crystal & case & theory & remark & result \\
\hline
H-terminated Ge(111) (one H per surface Ge atom) & etch step (*Ge)SiF3 + HF(g) + H2O(g) → *GeH + H2O(g) + SiF4(g) (HF breaking the last Si-Ge back bond, with H2O as the proton's relay), simulation cell of 1.25 nm² & HSE06-D3(BJ)//r²SCAN+rVV10 with a ωB97M-V cluster correction & not checked against measurements; other bonds change too & reaction energy from separated reactants to separated products -1.04 eV; reaction energy from separated reactants to adsorbed products -1.49 eV; E(both gaseous products desorbed) − E(both adsorbed) 0.45 eV \\
product complex of the gas-phase abstraction Rh(MeCp)(chd) + O → Rh(cyclo[CH2CHCHCHCHCH])(MeCp) + OH & triplet; chd: 1,3-cyclohexadiene & ωB97X-D3(BJ) & - & entropy change from the isolated reactants at 298 K and 1 bar -112.1 J/(mol K); length of the additional Rh-O bond between the two reactants 1.94 Å; Mayer bond order of the additional Rh–O bond between the two reactants 0.86; total Hirshfeld charge of the reactant 1 fragment 0.42 e; net spin population on the first reactant fragment 1.86 \\
bare Ta(110) & surface Ta atom (bonded to H and 10 Ta; 0.1 Å above the adsorbate-free surface's top heavy atom) beside reacted AlMe2Cl (split into C2H5Al (on Ta), H (on Ta) and Cl (on Ta)), coverage 0.81 per nm² & r²SCAN on r²SCAN+rVV10 geometries & other products may be lower & initial-state Bader charge of Ta (no core hole) 0.18 e; Ta Bader charge (core-hole state, incl. hole charge) -0.51 e \\
gaseous Bi(C10H21O)3 (C10H21O has SMILES CC(C)C([O-])(C(C)C)C(C)C) & from the crystal with space group P21/c, 4 formula units per primitive cell & rev-vdW-DF2 & - & dipole moment μ 2.72 D; mean Bi–O bond distance 2.098 Å \\